compound & symmetry & case & method & remark & electron effective mass [electron masses] \\
\hline
CdMg5O6 & C2/m, no. 12 & +1.5% (001) biaxial strain, out-of-plane dimension fixed & PBE & - & 0.31 \\
Hf3SnO8 & P-4m2 & - & r2SCAN & - & 0.47 \\
HfN8Si5 & Pm, no. 6 & - & GFN1-xTB (tight binding) & doubtful & 6.01 \\
ordered Hg0.5Zn0.5Ga2S4 & C2, no. 5 & 3 GPa & r2SCAN & - & 0.22 \\
Ba2In2O5 & Ima2 & -2.25% uniaxial strain along [100], other dimensions held & PBEsol & - & 0.26 \\
Cs2NiO2 & I4/mmm, no. 139 & -2.4% (001) biaxial strain, out-of-plane dimension fixed & PBEsol & - & 3.63 \\
ordered Mg0.6Zn0.4O & R-3m, no. 166 & (0001) in-plane biaxial strain of -4.5% & r2SCAN & - & 0.38 \\
As4B2Ba3 & P2_12_12_1, no. 19 & (010) in-plane biaxial strain of +2% & PBE & doubtful & 1.01 \\